First-principles data

Q: What does DFT-r2SCAN give for Ag3Ti2 (I4/mmm)?
A: The N(E) within ~0.4 eV of EF is 0.658 states/eV per atom, the spin polarization P close to the Fermi level is 10.13 % and the highest spin magnetic moment among all atomic sites is 0.824 μ_B.

Task: estimate the r2SCAN+rVV10 result for Au6BiSn2 (C2/c).
Answer: N(E) within ~0.4 eV of EF 0.354 states/eV per atom

Task: estimate the DFT-PBEsol result for an antimony dopant on a silicon site in Pt3Si2Sr (P6/mmm) (Sb doping level: 8.33%).
Answer: N(E) within ~0.4 eV of EF 0.485 states/eV per atom

Task: estimate the DFT-r2SCAN result for neutral interstitial titanium in FeS6Ti3 (P-31c) (40-site supercell) (remark: doubtful).
Answer: N(E) within ~0.4 eV of EF 0.525 states/eV per atom, spin polarization P close to the Fermi level -52.55 %, net spin magnetisation per cell 11.12 μ_B and highest spin magnetic moment among all atomic sites 3.440 μ_B

Q: What does DFT-r2SCAN give for a lithium dopant on a copper site in AsCu3S4 (P-43m) (on 1 of 12 sublattice sites)?
A: The N(E) within ~0.4 eV of EF is 0.332 states/eV per atom.

Task: estimate the DFT (LDA) result for a neutral arsenic monovacancy (next to 4 Ga) in As2Ga3InN2 (Pm) (32-site supercell).
Answer: N(E) within ~0.4 eV of EF 0.096 states/eV per atom

Q: What does HSEsol give for a chromium dopant on a cobalt site in Co2Ta (Fd-3m) (on 1 of 16 sublattice sites) (remark: doubtful: the cell isn't fully relaxed)?
A: The N(E) within ~0.4 eV of EF is 0.547 states/eV per atom, the spin polarization P close to the Fermi level is 33.46 %, the net spin magnetisation per cell is 32.22 μ_B and the highest spin magnetic moment among all atomic sites is 2.169 μ_B.

Q: What does r2SCAN+D3(BJ) give for a neutral selenium monovacancy (site 2 of 5) in Se5SnTe5Zr4 (P3m1) (45-site supercell)?
A: The N(E) within ~0.4 eV of EF is 0.311 states/eV per atom.

Q: What does DFT-r2SCAN give for a sodium dopant on a platinum site in CoPt3 (Pm-3m) (on 1 of 24 sublattice sites)?
A: The N(E) within ~0.4 eV of EF is 0.765 states/eV per atom, the spin polarization P close to the Fermi level is -20.65 %, the net spin magnetisation per cell is 23.14 μ_B and the highest spin magnetic moment among all atomic sites is 2.280 μ_B.

Q: What does HISS give for a vanadium dopant on a manganese site in Mn4RhTa (F-43m) (on 1 of 16 sublattice sites) (remark: doubtful: the cell isn't fully relaxed)?
A: The N(E) within ~0.4 eV of EF is 0.396 states/eV per atom.

Q: What does DFT-PBEsol give for D019 SnTi3 (P63/mmc)?
A: The N(E) within ~0.4 eV of EF is 1.200 states/eV per atom.

Task: estimate the HSE12 result for a cobalt dopant on a copper site in Al6CuIr (P4/mmm) (on 1 of 4 sublattice sites).
Answer: N(E) within ~0.4 eV of EF 0.308 states/eV per atom

Task: estimate the MS0 result for a zinc dopant on a germanium site in GeLa3Pt3 (P-1) (on 1 of 4 sublattice sites).
Answer: N(E) within ~0.4 eV of EF 0.681 states/eV per atom

Q: What does DFT-PBEsol give for neutral molybdenum on the silicon site (next to 1 Mo, 5 Si and 4 Zr) in MoSi6Zr2 (C222) (36-site supercell)?
A: The N(E) within ~0.4 eV of EF is 0.372 states/eV per atom.

Q: What does DFT (LDA) give for AuAl (Cmcm)?
A: The N(E) within ~0.4 eV of EF is 0.258 states/eV per atom.

Task: estimate the DFT (LDA) result for neutral titanium on the yttrium site (site 1 of 2) in Ga12TiY3 (P4/mmm) (32-site supercell).
Answer: N(E) within ~0.4 eV of EF 0.431 states/eV per atom